Simulation summary

At the r2SCAN+rVV10 level, P-6m2 WC(10-11) on P63/mmc Hf(0001), fit 2 shows a work of separation of 4.79 J/m2, a shortest interatomic distance across the interface of 2.33 Å and a Φ(WC) − Φ(Hf) of -0.442 eV.

According to r2SCAN+rVV10, an In (001)/NbC (100) stack has a work of separation of 1.12 J/m2, a shortest interatomic distance across the interface of 2.45 Å and a Φ(In) − Φ(NbC) of 0.199 eV.

According to r2SCAN+rVV10, a SrIn₂O₄ (100)/BP (111)B stack, coincidence cell 2 has a work of separation of 2.97 J/m2, a shortest interatomic distance across the interface of 1.35 Å and a dipole potential step across the interface of -1.88 eV.

According to r2SCAN+rVV10, a Cu (111)/InF₃ (0001) stack (remark: this method failed a lab check: work of separation) has a work of separation of 0.717 J/m2.

At the r2SCAN+rVV10 level, a CaMg₂As₂ (0001)/monoclinic BiVO₄ (010) stack shows a work of separation of 1.12 J/m2, a shortest interatomic distance across the interface of 1.99 Å and a dipole potential step across the interface of -1.43 eV.

At the r2SCAN+rVV10 level, a Bi₁₂GeO₂₀ (100)/BaSiF₆ (10-10) stack shows a work of separation of 0.406 J/m2, a shortest interatomic distance across the interface of 2.66 Å and a dipole potential step across the interface of -0.338 eV.

According to r2SCAN+rVV10, a TaP (103)/ScAlN₂ (010) [wurtzite (10-10)] stack, coincidence cell 3 (remark: this method failed a lab check: work of separation) has a work of separation of 2.19 J/m2.

At the r2SCAN+rVV10 level, Pm-3m Ca3SnO(100) on Fm-3m HoN(100) shows a work of separation of 1.17 J/m2, a shortest interatomic distance across the interface of 2.25 Å and a dipole potential step across the interface of -0.594 eV.